Simulation summary

When an In atom (bonded to 5 O; 3.90 Å from the defect) at an O vacancy (charge 0; the missing O was bonded to 2 In and 1 Ga; nearest metals In at 1.7 Å, Ga at 1.9 Å, In at 2.4 Å, In at 3.4 Å and In at 3.4 Å) in a-InGaO (In:Ga = 2:1) is calculated with LAK on r²SCAN geometries (remark: such values missed their lab check, which had only other elements; a learned potential made the glass; it may ionize in a larger cell), the indium-115 quadrupolar coupling C_Q is 357 MHz.